With r²SCAN, we obtain for a Ga atom (with a share of the trapped electrons; neighbours O at 1.86, 1.89 and 1.91 Å; nearest metal Ga at 2.71 Å; 1.53 Å from the defect) at an O vacancy (charge 0; the missing O was bonded to 1 In, 2 Ga and 1 Zn; nearest metals Ga at 1.5 Å, Ga at 1.7 Å, Zn at 2.2 Å, In at 2.4 Å and Ga at 3.5 Å) in amorphous InGaZnO4 (remark: not checked against measurements; a learned potential made the glass; with the core hole its sign may differ) a Ga 1s binding energy shift without final-state effects, relative to the Ga average in the defect-free film of 0.07 eV and an initial-state Ga 1s core-level shift (CLS) from the same atom's binding energy in the pristine structure of 0.25 eV.